Computed values

r2SCAN predicts that monoclinic intermetallic CrRh6Ir2 (No. 12) has an average QTAIM atomic volume of Cr of 9.2 Å3, an average QTAIM atomic volume of Rh of 13.8 Å3 and an average QTAIM atomic volume of Ir of 15.7 Å3.